At the optB86b-vdW level, SeTi (P-6m2) shows a density of states within about 0.2 eV of the Fermi energy of 0.230 states/eV per atom and a Fermi velocity averaged over the Fermi surface of 2.138 10⁵ m/s.